DFT results

## Ag₂O₃ (space group Fdd2, no. 43), (100)-plane biaxial strain: -2%
r2SCAN0 results
calculated minimum direct band gap: 3.111 eV
energy relative to the unstrained structure: 6.538 meV atom⁻¹
⟨σ_∥⟩ (tension positive): -4.347 GPa

## SnSi₃ (space group P3m1, no. 156)
r2SCANh results
calculated minimum direct band gap: 0.813 eV

## Al3PAs2 (space group P3m1), at 3 GPa
HSE06 results
calculated minimum direct band gap: 3.222 eV

## CsCuS (space group Cmcm, no. 63), -1.2% uniaxial deformation along [010]
r2SCAN+D3(BJ) results
calculated minimum direct band gap: 1.815 eV

## Ag₂HgGeS₄ (space group I4̄2m, no. 121), (001)-plane biaxial strain: -2%
HSE06 results
calculated minimum direct band gap: 1.364 eV
energy relative to the unstrained structure: 3.635 meV atom⁻¹
⟨σ_∥⟩ (tension positive): -1.268 GPa

## ScYS₃ (space group R3c, no. 161)
revPBE0 results
calculated minimum direct band gap: 3.941 eV

## ZrHf2S2Se4 (space group P3m1)
HSE12s results
calculated minimum direct band gap: 1.764 eV

## Sc₂SnSi₃O₁₁ (space group P1, no. 1)
MS1 results
calculated minimum direct band gap: 3.987 eV

## SrLiSb (space group P6̄m2, no. 187)
evGW0@r2SCAN results
calculated minimum direct band gap: 1.974 eV

## Ba₂HfSe₄ (space group I4/mmm, no. 139)
OFR2 results
calculated minimum direct band gap: 0.765 eV

## LiScBr₄ (space group P2/m, no. 10)
optB88-vdW results
calculated minimum direct band gap: 2.185 eV

## MgHg4STe4 (space group I-4m2), at 3 GPa
HISS+SOC results
calculated minimum direct band gap: 0.750 eV

## TaGaSeCl₄ (space group C2, no. 5), -3% uniaxial deformation along [100]
HSE06 results
calculated minimum direct band gap: 2.638 eV

## SrYAuSTe₂ (space group Cmcm, no. 63), at the lattice parameters of SrLaAuSTe₂
HSE06 results
calculated minimum direct band gap: 1.611 eV

## Al2SSe2 (space group I41md), on the lattice of Ga2SSe2
r2SCAN+rVV10 results
calculated minimum direct band gap: 3.038 eV

## Hg₂InAlI₄ (space group P1, no. 1)
HSE06 results
calculated minimum direct band gap: 2.111 eV

## MgPb₂SnSe₄ (space group C2/m, no. 12), at a pressure of 3 GPa
HSE06 results
calculated minimum direct band gap: 0.803 eV

## InHCl (space group I4/mmm), at 4 GPa
GW (G0W0@r2SCAN) results
calculated minimum direct band gap: 3.948 eV

## MgZn4SSe4 (space group R3m), at 3 GPa
r2SCAN+SOC results
calculated minimum direct band gap: 2.062 eV

## Mg2HgZn5Te8 (space group P3m1)
HISS results
calculated minimum direct band gap: 1.862 eV
hole effective mass (harmonic mean over directions): 0.315 m_e

## BaSrAuAs (space group F4̄3m, no. 216)
HSE06 results
calculated minimum direct band gap: 1.286 eV

## Cs₂SrPbCl₆ (space group Fm3̄m, no. 225), at the lattice parameters of Cs₂SrCdCl₆
r2SCAN results
calculated minimum direct band gap: 4.669 eV

## Cd₂ZnTe₃ (space group P3m1, no. 156)
WC results
calculated minimum direct band gap: 0.625 eV

## GaBAs2 (space group R3m), +1% biaxial strain in the (10-10) plane
SOGGA11-X results
calculated minimum direct band gap: 2.650 eV